product complex for the gas-phase ligand-exchange reaction WBr5 + AlH(CH3)2 → WHBr4 + Al(CH3)2Br, 2S+1 = 2; PBE0-D3(BJ)//ωB97X-D3(BJ) (remark: not checked against measurements; strong spin-orbit coupling is left out); ΔH(298 K) relative to separated reactants -181.3 kJ/mol
pre-reactive complex in the gas-phase reaction of MoI4 with (CH3)2NNH2 forming Mo(CH3N(CH3)NH)I3 and HI, triplet spin state; ωB97M-V//ωB97X-D3(BJ) (remark: not checked against measurements); ΔH(298 K) relative to separated reactants -95.7 kJ/mol
the reactant complex of the gas-phase protolysis Ta(NH2)2Br3 + NH3 → Ta(NH2)3Br2 + HBr, singlet; ωB97M-V//ωB97X-D3(BJ) (remark: not checked against measurements); ΔH(298 K) relative to separated reactants -106.0 kJ/mol
reactant complex for gas-phase oxidative addition of H2O to RuCl4 to give RuH(OH)Cl4, 2S+1 = 1; ωB97M-V//ωB97X-D3(BJ) (remark: not checked against measurements; a ground state's spin is unsure); ΔH(298 K) relative to separated reactants -57.7 kJ/mol
gas-phase ligand-exchange intermediate (reactants TaH(CH3)2Cl2 + AlH3, products TaH2(CH3)Cl2 + AlH2(CH3)), S = 0, new bonds formed and old bonds not yet broken; r2SCAN-D4//ωB97X-D3(BJ) (remark: not checked against measurements); ΔH(298 K) relative to separated reactants -92.8 kJ/mol
reactant complex of the gas-phase addition Mo((CH3)3CN)2Cl2 + NH3 → Mo((CH3)3CNH)((CH3)3CN)(NH2)Cl2, 2S+1 = 1; PBE0-D3(BJ)//ωB97X-D3(BJ) (remark: not checked against measurements); ΔH(298 K) relative to separated reactants -64.5 kJ/mol
entrance-channel complex of the gas-phase InF3 + BBr3 → InBrF2 + BBr2F exchange reaction, 2S+1 = 1; ωB97M-V//ωB97X-D3(BJ) (remark: not checked against measurements); ΔH(298 K) relative to separated reactants -45.8 kJ/mol
reactant complex of the gas-phase abstraction Ti(N(CH3)2)2Cl2 + OH → Ti(CH3NCH2)(N(CH3)2)Cl2 + H2O, 2S+1 = 2; ωB97M-V//ωB97X-D3(BJ) (remark: not checked against measurements); ΔH(298 K) relative to separated reactants -204.1 kJ/mol
product complex of the gas-phase oxygen transfer IrCl3 + N2O → IrOCl3 + N2, triplet spin state; PBE0-D3(BJ)//ωB97X-D3(BJ) (remark: not checked against measurements; strong spin-orbit coupling is left out); ΔH(298 K) relative to separated reactants -108.7 kJ/mol
reactant complex of the gas-phase reaction MoH2Cp2 + Si(OH)(CH3)(OSiH3)2 → MoH(OSi(CH3)(OSiH3)2)Cp2 + H2, singlet; second reactant: a molecular model of a silanol beside a methyl; surface modeled: a low-k organosilicate; ωB97M-V//ωB97X-D3(BJ) (remark: not checked against measurements); ΔH(298 K) relative to separated reactants -50.1 kJ/mol
an intermediate of the gas-phase ligand exchange Rh(CH2CHCH2)3 + Zn(C2H5)2 → Rh(CH2CHCH2)2(C2H5) + Zn(CH2CHCH2)(C2H5), singlet, with both the old and the new bonds, off the path; ωB97M-V//ωB97X-D3(BJ) (remark: not checked against measurements); ΔH(298 K) relative to separated reactants 3.7 kJ/mol
gas-phase adduct of Al(NH2)2F with NH3 preceding protonolysis to Al(NH2)3 and HF, 2S+1 = 1; ωB97M-V//ωB97X-D3(BJ) (remark: not checked against measurements); ΔH(298 K) relative to separated reactants -100.8 kJ/mol
product complex for the gas-phase ligand-exchange reaction AlF3 + BBr3 → AlBrF2 + BBr2F, 2S+1 = 1; r2SCAN-D4//ωB97X-D3(BJ) (remark: not checked against measurements); ΔH(298 K) relative to separated reactants -127.9 kJ/mol
an intermediate of the gas-phase protolysis RhF6 + HCl → RhClF5 + HF, quartet, whose only reacting bonds are the old Rh-F and the new H-F; ωB97M-V//ωB97X-D3(BJ) (remark: not checked against measurements); ΔH(298 K) relative to separated reactants -93.7 kJ/mol
intermediate of the gas-phase ligand exchange ScCp2Cl + Al(CH3)3 → Sc(CH3)CpCl + Al(CH3)2Cp, S = 0, new bonds formed and old bonds not yet broken; r2SCAN-D4//ωB97X-D3(BJ) (remark: not checked against measurements); ΔH(298 K) relative to separated reactants -38.0 kJ/mol
reactant complex of the gas-phase reaction MoH2Cp2 + Si(OH)3(Si(OH)3) → MoH(Si(OH)3)Cp2 + SiH(OH)3, singlet; second reactant: a molecular model of an oxygen vacancy, which is an Si-Si bond; surface modeled: silica; PBE0-D3(BJ)//ωB97X-D3(BJ) (remark: not checked against measurements); ΔH(298 K) relative to separated reactants -57.6 kJ/mol